Calculated properties

When the reaction [C4H9S]* + TiI4 → I* + [C4H9S]TiI3 at a full inhibitor layer of butanethiol (bound by BuSH → C4H9S* + ½ H2; 6.1 per nm²) on pristine Cu(111) (1.48 nm² supercell) is calculated with rev-vdW-DF2//r2SCAN+rVV10 (remark: not checked against measurements; a higher saddle may lie on the way; an inhibitor lifts off the surface, over an unknown barrier; includes a rearrangement of the surface; the top may be a constrained point on the way into the layer), the energy of the transition state with respect to the separated reactants is 1.70 eV.

When H2O adsorbed on a full inhibitor layer of (diethylamino)trimethylsilane (bound by SiMe3(NEt2) → SiC7H18N* + ½ H2; 2.0 per nm²) on pristine W(110) (1.48 nm² supercell) is calculated with r2SCAN+rVV10, the nearest-neighbour distance from the molecule's H to surface C is 2.17 Å and the Q_Bader(adsorbate) is -0.11 e.

We ran transition-state theory on r2SCAN+rVV10 on the reaction [C6H6N]* + Ru(tmm)(CO)3 → [C6H6N]Ru(tmm)(CO)2* + CO (Ru(tmm)(CO)3 = tricarbonyl(trimethylenemethane)ruthenium) at a full inhibitor layer of aniline (bound by aniline → C6H6N* + H*; 1.7 per nm²) on bare amorphous HfO2 (1.19 nm² cell, gas at 10 Pa) (remark: not checked against measurements; an unconfirmed saddle; one patch of a glass that a learned potential made; with estimated vibrations) and found that its log10(net TOF / s⁻¹) at 150 °C, without competing reactions is -19.4, its log10(net TOF / s⁻¹) at 250 °C, without competing reactions is -15.9 and its log10(net TOF / s⁻¹) at 350 °C, without competing reactions is -13.5.

We ran transition-state theory on r2SCAN+rVV10 on MoO2Cl2 adsorbed on a full inhibitor layer of 1,2-ethanedithiol (bound by ethanedithiol → C2H5S2* + ½ H2; 3.4 per nm²), less one molecule per cell, on clean (100) surface of TiN (1.78 nm² supercell) (remark: not checked against measurements; the reference layer relaxed to a lower form; with estimated vibrations) and found that its activation energy for molecular desorption from the Arrhenius equation at 400 °C is 3.29 eV, its log10 of the prefactor of molecular desorption in s⁻¹ at 400 °C is 19.1, its log10 of the rate constant for non-dissociative desorption in s⁻¹ at 250 °C is -12.7, its log10 of the rate constant for non-dissociative desorption in s⁻¹ at 400 °C is -5.6 and its log10 of the rate constant for non-dissociative desorption in s⁻¹ at 550 °C is -1.1.

When the reaction HfCp(NMe2)3 → Hf(C5H5)(NMe2)2* + NMe2* (HfCp(NMe2)3 = (cyclopentadienyl)tris(dimethylamido)hafnium) on (2×2)-O/Ru(0001) with 1/4 ML of O at hcp sites (1.01 nm² supercell) is calculated with r2SCAN+rVV10 (remark: this method missed its lab check on barriers; crowded by its periodic images), the energy of the transition state with respect to the separated reactants is -2.31 eV.

When the reaction [C9H21NO3Si]H* + HfCl4 → [C9H21NO3Si]HfCl3* + HCl at a full inhibitor layer of (3-aminopropyl)triethoxysilane (bound by APTES → SiC9H22NO3* + H*; 1.7 per nm²), less one molecule per cell, on NH2/NH-terminated amorphous Si3N4 (4.3 NH2/nm², 4.3 NH/nm²) (1.16 nm² supercell) is calculated with ωB97M-V//r2SCAN+rVV10 (remark: not checked against measurements; its edge-sharing tetrahedra may be unusually reactive; one patch of a glass that a learned potential made; the slab has a lower form), the ΔE_rxn (separated reactants → separated products) is -0.38 eV.

We ran transition-state theory on ωB97M-V//r2SCAN+rVV10 on the reaction O-H* + Ir(acac)3 → O-Ir(acac)2* + Hacac (Ir(acac)3 = tris(acetylacetonato)iridium) at a full inhibitor layer of (dimethylamino)trimethylsilane (bound by SiMe3(NMe2) + H* → SiC3H9* + C2H7N; 2.8 per nm²), less one molecule per cell, on amorphous SiO2 with 4.1 OH per nm² (1.45 nm² cell, gas at 10 Pa) (remark: not checked against measurements; from a constrained structure, not a true saddle; one patch of a glass that a learned potential made; the slab has a lower form; the top may be a constrained point on the way into the layer; with estimated vibrations) and found that its Arrhenius activation energy for reaction from the adsorbed state (250 °C) is 1.22 eV, its log10 of the forward rate constant from the adsorbed state (s⁻¹) at 250 °C is -1.2, its common logarithm of the rate coefficient for the reverse process (per second) at 250 °C is 10.2 and its log10 of the fraction of impinging molecules that react at 250 °C is -14.0.